Computed values

crystal & space group & method & result & experiment \\
\hline
CsH2PO4 & P21, #4 & r2SCAN & calculated density 3.25 g/cm3; energy above the convex hull of competing phases -16 meV per atom; energy of cohesion 4.48 eV per atom & CsH2PO4 (monoclinic, P21/m): density = 3.2 g/cm³ \\
CsSn2I6 & Fd-3m, #227 & r²SCAN+rVV10 & calculated density 3.82 g/cm3; energy above the convex hull of competing phases 167 meV per atom; energy of cohesion 2.46 eV per atom; electronic density of states at the Fermi level N(EF) 0.66 per eV per atom & - \\
CuPtTe2Cl & P3m1, #156 & r²SCAN+rVV10 & calculated density 7.55 g/cm3; energy above the convex hull of competing phases 8 meV per atom; energy of cohesion 3.82 eV per atom & - \\
TiMnCu & P4/nmm, #129 & r2SCAN & calculated density 6.42 g/cm3; energy of cohesion 4.02 eV per atom; electronic density of states at the Fermi level N(EF) 0.532 per eV per atom & - \\